{"formula": "clean vicinal Si(001)-2×1 with rebonded SB steps", "case": "reaction SiH3Cl(g) → SiH2Cl* + H* (dissociative adsorption) at the two atoms of the upper terrace's last dimer (bare Si and bare Si), surface cell area 4.73 nm²", "xc": "r2SCAN+rVV10", "remark": "the steps were kept buckled, though a level form with spins is lower in some methods", "ZPE contribution to the surface reaction barrier Ea, referenced to the adsorbed reactant [eV]": -0.01, "ZPE correction to the transition state energy, referenced to the separated reactants [eV]": 0.01, "ZPE(adsorbed state before reaction) − ZPE(separated reactants) [eV]": 0.02, "zero-point energy correction to the reaction energy from the separated reactants to the product [eV]": 0.04}